{"compound": "rhombohedral LiBeP", "space_group": "R-3m", "method": "DFT-r2SCAN", "mean phonon thermal conductivity κph at a temperature of 300 K [W/(m K)]": 15.24, "lattice contribution to the thermal conductivity normal to the c axis at 300 K [W/(m K)]": 18.38, "c-axis lattice thermal conductivity at 300 K [W/(m K)]": 8.954, "orientation-averaged phonon thermal conductivity at 300 K for isotopically pure material [W/(m K)]": 15.48}
{"compound": "cubic CaLiZrIn", "space_group": "F-43m", "method": "optB88-vdW", "remark": "without LO-TO splitting", "highest phonon wavenumber at q = 0 (without LO–TO splitting) [cm^-1]": 287}
{"compound": "orthorhombic MgZnSe2", "space_group": "Pmc21", "method": "DFT-r2SCAN", "mass per unit volume [g/cc]": 4.192, "mean nearest-neighbour (NN) spacing [Å]": 2.485, "a-axis lattice constant [Å]": 4.099, "b lattice parameter [Å]": 7.134, "lattice parameter c [Å]": 6.708, "average Se-site bond length (4 nearest neighbors) [Å]": 2.517}
{"compound": "tetragonal CsNaOsO4", "space_group": "I-4", "system": "(100) biaxial strain, ε = -1.5%", "method": "AM05", "volume [A^3/atom]": 23.6}